W3GaC2 (P6_3/mmc), -2.4% biaxial (0001) strain at constant perpendicular cell length / r²SCAN / theoretical band gap: 0.00 eV
Ba3SrAu2O (P1) / r²SCAN / density of states N(E) averaged over approximately EF ± 0.4 eV: 0.688 states/eV per atom
HfV2C2 (C2/m), ordered, space group C2/m / RPA@r²SCAN / E_form: -0.54 eV atom⁻¹
MnAu4Mg3 (I4/mmm), +0.75% biaxial strain in the (001) plane / GGA-PBEsol / net magnetic moment μ: 0.50 μB/atom
Ga2Sb2Se3Te3 (Imm2), lattice parameters set to Sc2Sb2Se3Te3 values / r²SCAN / density of states N(E) averaged over approximately EF ± 0.2 eV: 0.409 states/eV per atom
C32H34N2O2Se2 (P-1) / rVV10 / lowest optical-branch frequency at the BZ center (negative for an imaginary mode): 35.52 cm^-1
SiCoGe (Pnma), -1% strain applied along the [010] axis / GGA-PBEsol / cell volume per atom: 13.8 A^3/atom
VIr2Co (Pmmn) / MS-PBEl / density of states N(E) averaged over approximately EF ± 0.2 eV: 0.702 states/eV per atom
Ba2RuNbO6 (P4/mmm), P4/mmm order with 67% unlike pairs / GGA-PBEsol / maximum spin magnetic moment on a single atom: 0.347 μB
Ru2Ir9Co (P4/mmm) / MS1 / density of states N(E) averaged over approximately EF ± 0.4 eV: 0.878 states/eV per atom / spin polarisation in the vicinity of the Fermi level: 2.81 %
ZrMo3S6Te2 (P3m1) / HSE12s / theoretical band gap: 0.00 eV
AgSc2CSn (P4/mmm) / BEEF-vdW / bulk modulus: 91 GPa